{"compound": "gas-phase reaction Cu(hfac)2 → Cu(hfac)(CF3) + CF3C(O)CHCO", "system": "hfac: hexafluoroacetylacetonate", "method": "ωB97M(2)//PBE0-D3(BJ)", "remark": "the same calculation in ωB97M-V missed its lab check on main-group barriers; a bond opens before this saddle, over an unknown barrier", "single-step activation enthalpy at 298 K [kJ/mol]": 244.2}
{"compound": "gas-phase reaction B(vinyl)3 → BH(vinyl)2 + C2H2", "method": "ωB97M(2)//PBE0-D3(BJ)", "remark": "not checked against measurements", "single-step enthalpy barrier at 298 K [kJ/mol]": 207.1}
{"compound": "gas-phase reaction GeMe3(NHEt) → GeMe3(NH2) + C2H4", "method": "ωB97M-V//PBE0-D3(BJ)", "remark": "not checked against measurements", "single-step enthalpy barrier at 298 K [kJ/mol]": 266.3, "one-step activation free energy at 298 K and 1 bar [kJ/mol]": 268, "one-step activation free energy at 500 K and 1 bar [kJ/mol]": 268, "one-step activation free energy at 700 K and 1 bar [kJ/mol]": 269}
{"compound": "gas-phase reaction InH2(vinyl) → InH + C2H4", "method": "ωB97M(2)//PBE0-D3(BJ)", "remark": "not checked against measurements", "single-step enthalpy barrier at 298 K [kJ/mol]": 230.4}
{"compound": "the gas-phase reaction ZnH(tBu) → ZnH2 + Me2C=CH2", "method": "r2SCAN-D4//PBE0-D3(BJ)", "remark": "not checked against measurements", "single-step enthalpy barrier at 298 K [kJ/mol]": 168.2}
{"compound": "gas-phase reaction AlMe2(NEtMe) → AlHMe2 + MeN=CHMe", "method": "ωB97M(2)//PBE0-D3(BJ)", "remark": "not checked against measurements; the saddle lies below the separated products", "single-step enthalpy barrier at 298 K [kJ/mol]": 149.5}
{"compound": "gas-phase reaction In(OiPr)3 + H2O → In(OH)(OiPr)2 + iPrOH", "method": "ωB97M(2)//PBE0-D3(BJ)", "remark": "not checked against measurements; the saddle lies below the separated products; the reactants first form a complex; the barrier from the reactants' complex may be much higher", "single-step enthalpy of the transition state relative to separated reactants at 298 K [kJ/mol]": -48.0}
{"compound": "gas-phase reaction WOCl4 + NH3 → WOCl3(NH2) + HCl", "method": "r2SCAN-D4//PBE0-D3(BJ)", "remark": "not checked against measurements; the barrier from the reactants' complex may be much higher", "single-step enthalpy of the transition state relative to separated reactants at 298 K [kJ/mol]": 51.1}